Simulation summary

ωB97M-V//r2SCAN+rVV10 with a CCSD(T) cluster correction gives the reaction GeH4(g) + Cl* → H* + GeH3Cl(g) (exchange with a surface group; the two bonds swap partners) at a surface Si atom that is rebonded to a step on stepped Si(001)-2x1:Cl surface, SB steps, rebonded edge structure (4.73 nm² cell) (remark: not checked against measurements) an activation barrier (from the adsorbed state) of 1.84 eV, a transition-state energy (relative to the separated reactants) of 1.51 eV, a reverse barrier (from the adsorbed products) of 1.56 eV and an overall barrier (largest rise from any state to a later one, desorption included) of 1.84 eV. ωB97M-V without VV10//ωB97X-D3(BJ) predicts that gaseous WF5(SH) (name: pentafluoro(sulfanyl)tungsten) (remark: not checked against measurements) has a mean static electronic polarizability of 10.5 Å³. rev-vdW-DF2//r2SCAN+rVV10 predicts that the reaction [C4H9O3P]H* + RuCp2 → [C4H9O3P]Ru(C5H5)* + CpH (RuCp2 = bis(cyclopentadienyl)ruthenium) at a full inhibitor layer of butylphosphonic acid (bound by BuPO3H2 → PC4H10O3* + ½ H2; 5.6 per nm²), less one molecule per cell, on clean TiN(100) surface (1.78 nm² cell) (remark: not checked against measurements) has a transition-state energy (relative to the separated reactants) of 2.39 eV, an activation barrier (from the adsorbed state) of 2.94 eV, a reaction energy (from the separated reactants to the adsorbed products) of 2.50 eV and a reaction energy (from the separated reactants to the separated products) of 2.41 eV. HSE06+D3(BJ)//r2SCAN+rVV10 gives SiO2(101)-supported Rh_6 (α-cristobalite phase, 2.4 –OSiMe3 and 2.4 –OH per nm² of surface) (lowest form found, unreacted with the surface) (remark: the same calculation in r2SCAN+rVV10 missed its lab check; may include a change of the surface itself; an atom lies within the surface; rests on an intact structure that is metastable against reacting with the surface) an energy to split into adsorbed clusters of 4 and 2 atoms of 3.06 eV. r2SCAN+rVV10 gives a coherent rutile TiO2/SiO2 multilayer with periodic (100) stacking (3 and 1 cation planes in turn, stress-free, space group P2/m, the ideal rutile cell's axes) (remark: this method missed its lab check; undoped rutile TiO2 comes out much too soft) a soft-mode frequency along a of 193 cm-1, a soft-mode frequency along b of 193 cm-1, a soft-mode frequency along c of 107 cm-1, a soft-mode share of the ionic permittivity along a of 0.37, a soft-mode share of the ionic permittivity along b of 0.61 and a soft-mode share of the ionic permittivity along c of 0.17. DFT (PBEsol) gives P42/nmc tetragonal Hf0.5Zr0.5O2, Al on 6.25% of cation sites, compensating O vacancies on 1.56% of O sites (clamped to the polar phase's (001) plane at +1% biaxial strain, in its own lowest orientation, one quasi-random Hf15Zr15Al2O63 cell) (remark: the same calculation in r2SCAN+rVV10 missed its lab check; the tetragonal cell is distorted, and is tetragonal only on average) a mean static permittivity (at fixed strain) of 26.6, a static permittivity normal to the film (at fixed strain, with its fourfold axis in the film's plane) of 32.0, a lowest principal static permittivity (at fixed strain) of 18.7, a middle principal static permittivity (at fixed strain) of 27.5 and a highest principal static permittivity (at fixed strain) of 33.6. rev-vdW-DF2 gives acac ligand loss from Al(CH3CH(CH2)CH3)2(acac)* to give Al(CH3CH(CH2)CH3)2* and acac* on the Al/Rh termination of RhAl(110) (acac: acetylacetonate) (remark: this method puts whole depositions too far uphill) a reaction energy (each species adsorbed separately) of 0.38 eV. ωB97X-D3(BJ) gives gaseous Mo(C4H6)(CO)2⁻ (doublet, anion of: (butadiene)dicarbonylmolybdenum) a Hirshfeld charge on the Mo atom of 0.28 e, a Hirshfeld charge on the butadiene ligand of -0.58 e, a least positive Hirshfeld charge on one carbonyl ligand of -0.36 e, a most positive Hirshfeld charge on one carbonyl ligand of -0.35 e, a Hirshfeld spin population on the Mo atom of 0.50 and a Hirshfeld spin population on the butadiene ligand of 0.13. HSE06 on r2SCAN geometries gives an O atom (bonded to 1 In, 1 Ga and 1 Zn at 1.84 to 2.09 Å) in amorphous InGaZnO4 (cooled at 270 K/ps) (defect-free, quenched sample 5) (remark: such values missed their lab check; a learned potential made the glass) a quadrupole coupling C_Q of ¹⁷O of 4.10 MHz. r2SCAN+rVV10 predicts that one V adatom on Stone-Wales-defective free-standing graphene (where it lands, in a periodic sheet of 72 atoms) has a work function (on the atom's side) of 3.73 eV. transition-state theory on optB88-vdW//r2SCAN+rVV10 predicts that the reaction Hf(NMe2)4 → C8H23HfN4* + H* (by C-H scission; Hf(NMe2)4 = tetrakis(dimethylamido)hafnium) at a full inhibitor layer of hexamethyldisilazane (bound by SiMe3(NHSiMe3) → Si2C6H18N* + ½ H2; 1.9 per nm²), less one molecule per cell, on Ru (0001), bare (1.57 nm² cell, gas at 10 Pa) (remark: not checked against measurements; other bonds change too; with estimated vibrations) has a log10 of the reverse rate constant in s⁻¹ (250 °C) of 5.0 and a log10 of the reaction probability per collision (250 °C) of 0.0. DFT (r2SCAN) predicts that an O atom (bonded to 1 In, 1 Ga and 1 Zn; 3.25 Å from the defect) at interstitial H (charge +1; as a hydroxyl; nearest metals Ga at 2.5 Å, Zn at 2.6 Å, Zn at 2.6 Å, Zn at 2.7 Å and Zn at 2.7 Å) in amorphous indium gallium zinc oxide with an atomic ratio of In:Ga:Zn = 1:3:2 (remark: not checked against measurements; a learned potential made the glass; without the cell's charged background, about 0.2 eV higher per unit of positive charge; with the core hole its sign may differ) has an initial-state O 1s binding-energy shift (relative to its element's mean in the defect-free film) of 0.07 eV and an initial-state O 1s binding-energy shift (relative to the same atom without the defect) of 0.18 eV.